First-principles data

[rev-vdW-DF2] F substituting for S in an isolated 2H-WS2 monolayer biaxially stretched by 2% (remark: a lower bound, as the guest's own compounds aren't counted; not checked against measurements): defect formation energy in the neutral charge state, W-rich limit, F2 gas as the F reservoir = -1.21 eV, defect formation energy in the neutral charge state, S-rich limit, F2 gas as the F reservoir = 0.02 eV
[r²SCAN+rVV10] Nb substitutional at the Se site of freestanding single-layer 2H-MoSe2 (remark: a lower bound, as the guest's own compounds aren't counted; not checked against measurements): neutral defect formation energy (Mo-rich, Nb from bcc Nb) = 3.04 eV, neutral defect formation energy (Se-rich, Nb from bcc Nb) = 4.06 eV
[rev-vdW-DF2] Zr substitutional at the S site of freestanding single-layer 2H-MoS2 (remark: not checked against measurements): formation energy in the neutral charge state with hcp Zr and α-S as references = 2.24 eV
[HSE06] N-site CH2 substitutional in a freestanding hexagonal BN sheet (remark: the same atoms are lower as another defect; not checked against measurements): formation energy when neutral (from graphite, H2 gas and N2 gas) = 4.94 eV
[rev-vdW-DF2] Nb substituting for Pd in freestanding pentagonal-structured monolayer PdSe2 (remark: a lower bound, as the guest's own compounds aren't counted; not checked against measurements): neutral defect formation energy (Se-rich, Nb from bcc Nb) = 0.10 eV, neutral defect formation energy (Pd-rich, Nb from bcc Nb) = 0.48 eV
[r²SCAN+rVV10] P_O defect in a free-standing BiOCl monolayer (remark: not checked against measurements): formation energy when neutral (from black P and O2 gas) = 6.22 eV